| compound | symmetry | functional | result |
|---|---|---|---|
| tetragonal BaAgSF | P4/nmm, no. 129 | an optimally tuned hybrid (PBE-based, with a spin-orbit correction) | theoretical excess of the least direct gap over the band gap, by the optimally tuned hybrid 0.00 eV |
| orthorhombic LiAl3P2S2 | Pmc21, no. 26 | an optimally tuned hybrid (PBE-based) | theoretical excess of the least direct gap over the band gap, by the optimally tuned hybrid 0.00 eV; tuned share of exact exchange at short range 39.1 %; spread of the Wannier function that it's tuned on 1.94 Å² |